At the DFT (r2SCAN) level, HfMnAl2 in Cmcm shows a bulk modulus K of 117 GPa.
At the DFT (r2SCAN) level, Y6Zn5Si in Cmmm shows a V/N of 22.4 Å³/atom.
At the DFT (r2SCAN) level, Y8Ge5P in I-4 shows a NN Y–P separation of 2.84 angstrom and a NN Y–Ge separation of 2.88 angstrom.
According to DFT (r2SCAN), TiCu6Be6 in Immm has a ΔEf of -0.14 eV atom⁻¹.